Calculations on hexagonal Sn₂Al₃ZnCa₃ [P6̄2m] with GGA-PBEsol yield a density of states N(E) averaged over approximately EF ± 0.2 eV of 0.363 states/eV per atom, a VRH shear modulus G of 36.68 GPa, a Young's modulus (Voigt–Reuss–Hill average) of 89.91 GPa, a single-crystal elastic constant C11 of 99.28 GPa, a single-crystal elastic constant C12 of 35.74 GPa and a single-crystal elastic constant C13 of 33.58 GPa.
Calculations on hexagonal tungsten carbide [P6̄m2] (biaxial ε∥ = +3%, (112̄0) plane) with AM05 (remark: without LO-TO splitting) yield a top zone-centre optical mode of 596 cm-1.
With PET-OMAD-S (machine-learned potential), we obtain for AlB3N4 [P-43m] (+3% uniaxial strain along [111]) an energy relative to the unstrained structure of 11.59 meV atom⁻¹ and a uniaxial stress (tension positive) of 17.53 GPa.
With GGA-PBEsol, we obtain for Cs3PS3 [R3m] (+1.5% uniaxial strain along [1-100]) a lowest zone-center optical phonon frequency (negative if imaginary) of 40.41 cm-1, a mean clamped-ion dielectric constant of 4.155 and a direction-averaged n(0) of 2.038.
With PET-MAD-S 1.6 (machine-learned potential), we obtain for Sn5Ge2Si3 [R3m] a formation energy of 0.18 eV atom⁻¹.
With r²SCAN, we obtain for tetragonal Ga₂CoMn₃W₂ [I4mm] an incompressibility of 245 GPa.
With r²SCAN, we obtain for L12 Al₃Mg a density of states N(E) averaged over approximately EF ± 0.2 eV of 0.313 states/eV per atom, a direction-averaged ωp of 9.665 eV and a direction-averaged ρλ of 7.327 10⁻¹⁶ Ω m².
With r²SCAN, we obtain for CuInAl2Ga2O8 [Imm2] a formation energy of -2.23 eV atom⁻¹.
Calculations on orthorhombic Mn₂La₂O₃Te₂ [Immm] with TASK yield a maximum local spin moment of 4.480 μ_B.
Calculations on tetragonal AlPdRh₂ [P4/mmm] with PBEsol+SOC yield a density of states N(E) averaged over approximately EF ± 0.2 eV of 0.781 states/eV per atom.
Calculations on orthorhombic ordered Sn₀.₅Ge₂.₅C [Cmm2] (at 4 GPa) with HSE yield a theoretical energy gap of 0.00 eV.
With HSE, we obtain for tetragonal ZnBeSe₂ [I4̄2d] a theoretical minimum vertical band gap of 3.642 eV.